We ran one-shot HSE06 on r²SCAN+rVV10 orbitals and geometries on an unsupported 6-cation-layer ZrO₂ (001) slab cleaved from the monoclinic P21/c phase (2×1 lateral cell (54 Å²), no adsorbates, 1 substitutional Si at Zr sites, dopants in the film centre) (remark: not checked against measurements; the doped film is only metastable) and found that its energy of solution of silicon from α-cristobalite, releasing monoclinic ZrO₂ is 1.557 eV per Si.

We ran r²SCAN on HSE06 geometries on a sulfur–lithium defect pair (S_N–Li_Al) in AlN (charge +2, spin 3/2, about C3v symmetry, nucleus: N with 4 Al at 1.87 to 1.90 Å, 2.91 Å from the atom with the most spin, mean of 6 alike) (remark: the ground state is unsure) and found that its ¹⁴N quadrupole coupling constant e²qQ/h is 0.13 MHz and its Voronoi spin population of the atom is 0.042 electrons.

When interstitial B at the Σ3 (112)[1-10] symmetric tilt grain boundary in L12 Al3Sc (1.22 solute atoms per nm²) is calculated with LAK + Landauer transport (remark: the same calculation in r2SCAN missed its lab check on pure metals' clean boundaries; may not be converged), the added area-specific resistance vs. the undoped boundary is 0.16 fΩ m², the Sharvin-corrected specific resistance is 1.93 fΩ m², the mean electron reflectance is 52.0 % and the Landauer conductance per unit area is 0.2693 ×10¹⁵ S/m².

When a Ga atom (bonded to 4 O; 3.66 Å from the defect) at an O vacancy (charge 0; the missing O was bonded to 2 Ga and 1 Zn; nearest metals Ga at 1.2 Å, Ga at 1.5 Å, Zn at 2.7 Å, Ga at 3.5 Å and Zn at 3.6 Å) in amorphous Ga-Zn oxide (Ga:Zn = 2:1) is calculated with HSE06 on r²SCAN geometries (remark: such values missed their lab check; a learned potential made the glass; includes a lasting rearrangement of the glass), the NQCC C_Q for Ga-71 is -13.1 MHz.

We ran optB86b-vdW on a bilayer of SnSSe (S-Sn-Se from the bottom) on SnSSe (Se-Sn-S from the bottom) sliding from AcB CaB to AcB AbC stacking (stacking written from the bottom layer up, anion sites capitalized) (remark: not checked against measurements; sensitive to the choice of valence shells) and found that its shear domain-wall energy per unit length in the FK model is 0.784 eV/nm, its Frenkel-Kontorova tensile soliton energy is 1.274 eV/nm and its domain wall width w_tensile (FK model) is 5.20 nm.

When an O atom (bonded to 3 In at 2.09 to 2.14 Å) in amorphous phase of In-Ga-Zn-O with 3:2:1 cation stoichiometry (undefected host, quenched structure no. 4) is calculated with r²SCAN (remark: such values missed their lab check; a learned potential made the glass), the ¹⁷O quadrupolar coupling constant C_Q is 4.79 MHz and the quadrupolar asymmetry parameter η_Q is 0.48.

We ran r²SCAN on an ordered substitutional alloy with Ni occupying 1/16 of the Cu sites in Cu in #225 (neutral Cu₁₅Ni cell of space group Im-3m, uniaxial tension along [110], other stress components relaxed) and found that its tensile Cauchy stress σ at a strain of 10% is 5.11 GPa.

When RuO₂ in #136 (rutile-type structure, shear on (001) along [010], other stresses relaxed) is calculated with PBEsol, the true shear stress τ at γ = 1.4% is 1.62 GPa, the true shear stress τ at γ = 3.5% is 4.04 GPa, the true shear stress τ at γ = 7% is 8.08 GPa, the true shear stress τ at γ = 10.5% is 12.1 GPa, the true shear stress τ at γ = 14% is 16.0 GPa and the true shear stress τ at γ = 17.5% is 19.7 GPa.

We ran PBEsol on rescaled r²SCAN geometries on phosphorus at an interstitial site (Pᵢ) in WC in #187 (P kicks out one C and occupies its site, P2 partial pressure of 1 bar, neglecting compound formation) (remark: not checked against measurements; the small cell strains the interstitial, raising its energy) and found that its base-10 logarithm of the solid solubility of phosphorus at 100 °C in atoms per matrix atom is -69.1, its base-10 logarithm of the solid solubility of phosphorus at 400 °C in atoms per matrix atom is -40.4 and its base-10 logarithm of the solid solubility of phosphorus at 800 °C in atoms per matrix atom is -27.1.

When a gallium–aluminum defect pair (Ga_Hf–Al_Zr) in ordered Hf₀.₅Zr₀.₅O₂ in #7 (polar orthorhombic phase, alternating Hf/Zr (001) layers, charge state -1, S = 1/2, approximately C1 symmetry) is calculated with r²SCAN on HSE06 geometries (remark: this charge is never the stable one), the total spin-up minus spin-down population of the Al atoms is -0.01 electrons, the total spin-up minus spin-down population of the Ga atoms is 0.00 electrons, the total spin-up minus spin-down population of the Hf atoms is 0.00 electrons, the total spin-up minus spin-down population of the O atoms is 1.03 electrons and the total spin-up minus spin-down population of the Zr atoms is -0.01 electrons.

We ran harmonic transition-state theory on RPBE//rev-vdW-DF2 on the dissociation of adsorbed SiFI₃ into adsorbed SiFI₂ and adsorbed I on the Si-terminated (021) surface of ZrSi₂ (c < a < b setting) (remark: the saddle is mainly another motion than the bond's breaking; the reactant is unbound in this method, so this means little) and found that its log10 of the rate constant of the forward reaction in s⁻¹ at 200 °C is 10.9, its log10 of the rate constant of the forward reaction in s⁻¹ at 300 °C is 11.1 and its log10 of the rate constant of the forward reaction in s⁻¹ at 400 °C is 11.3.

When perovskite BaTiO3 with 2 Sr for Ba and 2 Zr for Ti in 8 formula units (one quasi-random cell, stress-free, space group Cm, pseudocubic axes a ≤ b ≤ c) is calculated with PBEsol on r²SCAN+rVV10 geometries (remark: not checked against measurements), the mean Born dynamical charge of oxygen in the a direction is -2.99 e, the bb component of the Born effective charge tensor averaged over O sites is -2.99 e and the average c-axis Born charge of oxygen is -2.79 e.

We ran r²SCAN on a nitrogen–sulfur defect pair (Nᵢ–S_C) in 4H-SiC (4H polytype, charge +1, on the C site with 4 Si at 1.88 to 1.90 Å, atom: N with 1 C at 1.43 Å and 2 Si at 1.64 to 1.90 Å, part of the defect) and found that its QTAIM atomic charge of N in the ground state is -1.86 e.

We ran TASK on a near-interface hydrogen interstitial in a-HfO₂/ML-WSe₂ (site 0.4 Å deep in the WSe₂ monolayer from interface 2, bound to 1 O (charge +1) or to 1 Hf (charge -1)) (remark: one site in one model; its depth differs with its charge; the same calculation in HSE06 missed its lab check) and found that its effective correlation energy U_eff at charge state 0 is -2.67 eV.

We ran LDA on Si-doped polar orthorhombic (Pca2_1) Hf₀.₅Zr₀.₅O₂ with Si on 3.12% of the cation sites and uncompensated vacancies on 3.12% of the O sites (zero stress, one Zr₁₆Hf₁₅SiO₆₂ SQS supercell, coherent switching path through the t-phase) (remark: the same calculation in r2SCAN+rVV10 missed its lab check; real films switch at far lower fields) and found that its ideal coercive field from the steepest point of the switching energy profile, forward is 10.7 MV/cm and its intrinsic coercive field for backward switching, from the steepest slope of the energy path is 6.3 MV/cm.

We ran PBEsol on rescaled r²SCAN geometries on an isolated [100] nanowire with a diameter of 0.8 nm, made of W₂N in #141 (18-atom W₁₂N₆ repeat unit, axial transport at 300 K) (remark: not checked against measurements; partly reconstructed from the ideal cut) and found that its ballistic conductance is 5.35 G₀, its area-specific ballistic conductance G_bal/A is 0.826 ×10¹⁵ S/m², its area-normalized ballistic conductance relative to bulk is 0.901 and its σ/σ_bulk in the constant relaxation time approximation with τ = τ_bulk is 0.565.

When substitutional tungsten on the zinc site (W_Zn) in ordered ZnSe₀.₂₅S₀.₇₅ in #215 (alloy with ordered site occupancies) is calculated with DD-RSH-CAM (remark: a charge may not be stable), the most positive thermodynamically stable charge state is 3 e and the lowest stable charge state q is -2 e.

We ran binary-encounter-Bethe (BEB) theory on G0W0 levels//ωB97X-D3(BJ) on gaseous ZrH (name: zirconium monohydride) (remark: not checked against measurements; a ground state's spin is unsure) and found that its total electron-impact ionization cross section at 8 eV is 0.819 Å², its total electron-impact ionization cross section at 10 eV is 2.06 Å², its total electron-impact ionization cross section at 12 eV is 3.40 Å², its total electron-impact ionization cross section at 15 eV is 4.95 Å², its total electron-impact ionization cross section at 20 eV is 6.56 Å² and its total electron-impact ionization cross section at 30 eV is 7.87 Å².

We ran PBEsol on HSE06 geometries on a niobium–gallium defect pair (Nb_Zr–Ga_Zr) in monoclinic ZrO₂ (charge -1, spin 1/2, about C1 symmetry, nucleus: Zr with 7 O at 2.06 to 2.27 Å, 3.43 Å from the atom with the most spin) (remark: not checked against measurements) and found that its C_Q(⁹¹Zr) is -22.5 MHz.

We ran ωB97M-V/SMD//B3LYP-D4 with no outer waters and a literature proton hydration energy on H⁺ release from [Zn(C₃H₄N₂)₂(H₂O)₄]²⁺ yielding [Zn(C₃H₄N₂)₂(OH)(H₂O)₂]⁺ + H₂O in water (ligand, in any protonation state: pyrazole) (remark: this method missed its lab check; the method's mean absolute error on like measurements is 4.1 log units) and found that its pK_a at 25 °C is 6.7 and its standard free energy of reaction (ΔG°_r, 25 °C) is 38.0 kJ mol⁻¹.

When C diffusion along the coincidence interface of Cu(111) with W(110) (matched at 10:8 surface cells, rotated by 5.3°, W strained by -0.3% and -2.3%) is calculated with RPBE (remark: the same calculation in r2SCAN missed its lab check; an idealized interface), the ΔE for moving the solute from its most stable bulk Cu site to the segregation site (negative = downhill) is -1.99 eV.

We ran r²SCAN molecular dynamics on the recoil ejection of TiO from the surface of initially clean TiN(100) surface with O added to a coverage of 8.4 × 10¹⁴ cm⁻² (Ti at z_top − 0.25 Å (z_top = highest atom), TiO kicked as one unit along the outward normal with its shared ligands, bonded to the surface via 1 Ti-N, 3 Ti-O and 1 O-Ti, A = 0.71 nm², T = 0 K, 16.47 eV recoil, single trajectory) and found that its E_k of TiO normal to the surface (t = 79.26 fs) is 2.12 eV, its E_k of TiO normal to the surface (t = 100.94 fs) is 1.48 eV and its E_k of TiO normal to the surface (t = 126.43 fs) is 1.08 eV.

When Ge on Y's site next to Zr on Y's site in cubic Y2O3 in Ia-3 (charge +1, spin 1/2, on the Y site with 6 O at a mean 2.28 Å and the Y site with 6 O at a mean 2.28 Å, about C1 symmetry, nucleus: O with 3 Y at 2.23 to 2.26 Å and 1 Ge at 2.46 Å, 2.46 Å from the atom with the most spin) is calculated with HSE06 (remark: this charge is never the stable one), the isotropic ¹⁷O HFCC is -51.0 MHz, the anisotropic ¹⁷O hyperfine coupling constant b (A∥ = a + 2b) is -14.2 MHz, the quadrupolar coupling constant χ of oxygen-17 is -1.46 MHz, the electric field gradient asymmetry parameter is 0.54, the Voronoi spin population of the atom is 0.096 electrons and the s-projected spin magnetization within the atom's PAW sphere is 0.006 electrons.

We ran PBEsol on r²SCAN geometries on vacancy-mediated manganese diffusion in Ti₃SiC₂ in #194 (occupying the Si lattice site, associated with a missing Si atom) (remark: not checked against measurements; activation energies built on it missed their lab check) and found that its E_m in the (001) plane is 0.87 eV and its highest saddle-point energy for solute jumps, relative to the most stable solute–vacancy pair is 0.59 eV.

When a hafnium–carbon defect pair (Hf_Si–C_Si) in α-quartz SiO₂ (charge +1, spin 1/2, about C1 symmetry, nucleus: Si with 4 O at 1.61 to 1.62 Å, 3.94 Å from the atom with the most spin) is calculated with DD-PBE0 on HSE06 geometries, the Voronoi spin population of the atom is 0.000 electrons.

We ran harmonic transition-state theory on optB88-vdW//rev-vdW-DF2 on the elementary step SiH(CH₃)₃* → Si(CH₃)₃* + H* on the Ru(0001) surface precovered by 3.1 Me-amd nm⁻² (1.59 nm² cell, Me-amd: N,N'-dimethylacetamidinate) (remark: the same calculation in rev-vdW-DF2 missed its lab check on clean surfaces' barriers; the barrier may be too high, as the path starts above the reactants' lowest state; may be too fast, as any rise to the separated fragments isn't counted) and found that its log10 of the rate constant of the forward reaction in s⁻¹ at 200 °C is -3.2, its log10 of the rate constant of the forward reaction in s⁻¹ at 300 °C is -0.9, its log10 of the rate constant of the forward reaction in s⁻¹ at 400 °C is 0.6 and its log10 γ (reaction probability per gas-phase collision with the surface, no blocking by the layer, 300 °C) is -12.2.

When the reaction NH2N(CH3)2(g) → NH2* + N(CH3)2* (dissociative adsorption; NH2 goes to the N atom and N(CH3)2 to the Ga atom) at two top atoms that face each other across a trough (bare Ga and bare N) on bare GaN(101̄0) (lateral cell area of 1.32 nm²) is calculated with r²SCAN+rVV10 (remark: not checked against measurements), the pre-reaction adsorption energy, negative when bound is -2.32 eV and the reaction energy relative to the separated reactants is -1.59 eV.

We ran PBEsol on HSE06 geometries on an N vacancy (charge +1; 0.4 Å into the amorphous Si4O5N2 from the interface; nearest its centre are O at 0.1 Å, Si at 1.6 Å and Si at 1.8 Å) in a stack of (001)Si/Si₄O₅N₂ structure (remark: atoms' shifts narrowly missed their lab check; one small model of the interface; atoms move off their sites) and found that its defect-induced O 1s core-level binding-energy shift without final-state effects, for an individual atom 0.1 Å from the defect centre is 2.17 eV, its defect-induced Si 2p core-level binding-energy shift without final-state effects, for an individual atom 1.6 Å from the defect centre is 1.27 eV, its defect-induced Si 2p core-level binding-energy shift without final-state effects, for an individual atom 1.8 Å from the defect centre is 1.23 eV, its defect-induced Si 2p core-level binding-energy shift without final-state effects, for an individual atom 1.9 Å from the defect centre is 1.08 eV, its defect-induced N 1s core-level binding-energy shift without final-state effects, for an individual atom 2.4 Å from the defect centre is 0.82 eV and its defect-induced N 1s core-level binding-energy shift without final-state effects, for an individual atom 2.6 Å from the defect centre is 0.69 eV.

We ran optB88-vdW//rev-vdW-DF2 on deposition of solid W from gaseous W(CO)₆ and H₂O by W(CO)₆ + 6 H₂O → W + 6 CO₂ + 6 H₂, with all other species gaseous (remark: this method missed its lab check, putting depositions too far uphill) and found that its ZPE-uncorrected reaction energy (electronic energies only) is 0.40 eV, its Δ_rG at 200 °C, p_i = 1 bar for every gas is -2.89 eV, its Δ_rG at 300 °C, p_i = 1 bar for every gas is -3.37 eV and its Δ_rG at 400 °C, p_i = 1 bar for every gas is -3.86 eV.

When an O atom (bonded to C, and to Hf of the surface) of intact adsorbed acetic acid on hydroxylated monoclinic HfO2(-111), with 2.3 terminal OH, 2.3 bridging OH and 2.3 H2O per nm² (coverage 0.76 per nm²) is calculated with PBEsol ΔSCF on r²SCAN+rVV10 geometries (remark: its lab check passed, but had no case like this; at best metastable, as a reacted form is lower), the O 1s binding energy (referenced to the vacuum level of the adsorbate-free surface, calibrated to one measured line) is 537.45 eV and the E_B(O 1s) − E_B(substrate O 1s) is 2.56 eV.

When [Ru(C₂H₃O₂)₂(H₂O)₄](aq) (octahedral, singlet, ligand bound by 2 carboxyl O; ligand, in any protonation state: acetate) is calculated with ωB97M-V/SMD//B3LYP-D4 with no outer waters, the HOMO energy is -7.665 eV, the LUMO level (possibly a diffuse orbital) is 0.620 eV, the continuum-model energy of solvation is -157.1 kJ mol⁻¹ and the dipole moment is 12.17 D.

We ran TASK on r²SCAN geometries on BAs (F-43m) with Mg on 1.56% of the B sites (5.7×10²⁰ cm⁻³) (periodic array of neutral dopants, at the undoped r2SCAN lattice, no spin-orbit coupling) (remark: the same calculation in HSE06 missed its lab check) and found that its optical effective mass of the undoped host at the same hole concentration in the rigid-band approximation is 0.292 mₑ and its bare plasma energy for the same number of holes in the rigid bands of the undoped host is 1.64 eV.